Simulation summary

melt-quenched amorphous 93HfO₂·7Lu₂O₃ was studied in r²SCAN+rVV10 (remark: a learned potential made the glass), where its harmonic specific heat at 100 K equals 0.116 J/(g K), its harmonic specific heat at 150 K equals 0.170 J/(g K), its harmonic specific heat at 200 K equals 0.212 J/(g K), its harmonic specific heat at 250 K equals 0.244 J/(g K), its harmonic specific heat at 300 K equals 0.268 J/(g K) and its harmonic specific heat at 400 K equals 0.297 J/(g K).
melt-quenched amorphous 94.2TiO₂·5.8Ta₂O₅ was studied in r²SCAN+rVV10 (remark: a learned potential made the glass), where its harmonic specific heat at 100 K equals 0.209 J/(g K), its harmonic specific heat at 150 K equals 0.339 J/(g K), its harmonic specific heat at 200 K equals 0.443 J/(g K), its harmonic specific heat at 250 K equals 0.522 J/(g K), its harmonic specific heat at 300 K equals 0.580 J/(g K) and its harmonic specific heat at 400 K equals 0.656 J/(g K).